Formula  System  Method  Remark  Number of contacts per unit area between film O and electrode Mo atoms [per nm²]  Minimum distance between O in the film and Mo in the electrode [Å]  Average O–Mo contact length (O in the film, Mo in the electrode) [Å]  Number of contacts per unit area between film Zr and electrode Mo atoms [per nm²]  Minimum distance between Zr in the film and Mo in the electrode [Å]  Average Zr–Mo contact length (Zr in the film, Mo in the electrode) [Å]
shorted FeCAP made of (001)-oriented Pca21 Hf0.5Zr0.5O2 and Mo(110) electrodes  8 cation planes thick, ordered alloy, bcc Mo strained to fit the film, abrupt single-domain model, polarization counted from cubic fluorite, with 1/6 O added for each outermost cation at its top interface, polarized away from the top interface, at the interface that the polarization points away from  r2SCAN+rVV10  not checked against measurements  24.0  2.06  2.20  12.6  2.97  3.38